Computed values

regular Si-O bond near the HfO2/Si(001) interface, 0.4 Å into the Si from interface 1, the upper (001) face of Si against HfO2, total charge 0, reaction: among the atoms of Si-O + HF, a step that breaks Si-O, Hf-O, O-Hf, O-H, Hf-F, Hf-O, O-Hf, Hf-O and Hf-F and forms Si-F, O-H, O-Hf, O-Hf, Hf-O, Hf-O and O-Hf; r2SCAN+rVV10 (remark: one path at one site in one model; may include a change elsewhere in the stack; not checked against measurements); formation energy of the initial state from the neutral site and gas-phase HF: -1.05 eV; final-state energy on the reaction path, measured from the unreacted neutral site and isolated HF: 1.21 eV
V_O near the interface of HfO2/SiO2 on Si0.75Ge0.25(001) pseudomorphically strained to Si, 0.7 Å into the amorphous SiO2 from interface 1, the upper (001) face of Si0.75Ge0.25 against SiO2, total charge 0, reaction: Si-Si + HF → Si-F + H-Si; RPBE (remark: one path at one site in one model; not checked against measurements); formation energy of the initial state from the neutral site and gas-phase HF: 0.14 eV; apparent activation energy relative to the separated neutral site and gas-phase HF: 1.29 eV
regular Si-O bond near the HfSiO4/Si(001) interface, 0.1 Å into the Si from interface 1, the upper (001) face of Si against HfSiO4, total charge 0, reaction: Si-O + HF → Si-F + H-O; HISS (remark: one path at one site in one model; an end point may not be fully relaxed; not checked against measurements); formation energy of the initial state from the neutral site and gas-phase HF: -0.24 eV; final-state energy on the reaction path, measured from the unreacted neutral site and isolated HF: 1.35 eV